Simulation summary

1. Li12Cd6In (R-3), (02-21) surface: r²SCAN work function 3.06 eV
2. TiTaSi (Fddd), (131) surface: r²SCAN work function 4.39 eV
3. V6Si5 (1 0 1) surface (Ibam): PBEsol work function 4.40 eV
4. Sn3Sb4 (01-15) surface (R-3m): RPBE work function 4.10 eV
5. Ta4W (3 0 1) surface (I4/m): r²SCAN work function 4.02 eV
6. La4Te3S (R-3m), (01-18) surface: r²SCAN work function 2.66 eV
7. NaSr2O (0 2 1) surface (Cmme): r²SCAN work function 2.67 eV
8. Mn3Ni12Sb (1 1 4) surface (P4/mmm): r²SCAN work function 4.63 eV